Crystal; Space group; System; Functional; Remark; Result; experimental value
ilmenite NiTiO3; R-3; (0001) surface, 13.8 Å film; DFT (PBE); -; maximum local spin moment 1.517 μ_B; -
ordered PbS₀.₅Se₀.₅; R3̄m; neutral S vacancy (V_S), 28-atom cell, from the pure elements; r2SCAN meta-GGA; -; energy of formation 2.46 eV; -
Sc₂AlN₃; C2/m; neutral Al-on-Sc antisite (Al_Sc) (site 1 of 2), 24-atom cell; DFT (PBEsol); -; "avg. 1NN radial relaxation around the defect (+ outward, − inward) -0.064 Å; maximum host-atom displacement 0.091 Å"; -
CeRuPO; P4/nmm; (1 0 0) surface, 6.0 Å film; DFT (PBE); -; "spin polarization near EF 67.90 %; maximum local spin moment 0.568 μ_B"; -
InGaAsSb; P3m1; (112̄0) surface, 6.4 Å film; DFT-LDA; -; "mean NN distance 2.534 Å; film thickness measured between the outermost atomic centers 5.067 Å; separation of the closest pair of atoms 2.422 Å"; -
ordered Hf₂Al₀.₇₅Ga₀.₂₅; P422; -; DFT (PBE); -; heat of formation -0.30 eV/atom; -
chlorargyrite (silver chloride); -; (0 0 1) surface, 14.0 Å film; DFT (PBEsol); -; E_vac − E_VBM 5.56 eV; AgCl (Fm-3m): ionisation energy 7.55 eV (UPS)
ferroelectric sodium nitrite; -; (0 1 0) surface, 5.4 Å film; MS2; doubtful: it includes the strain energy of another functional's geometry; γ_surf 0.37 J/m2; -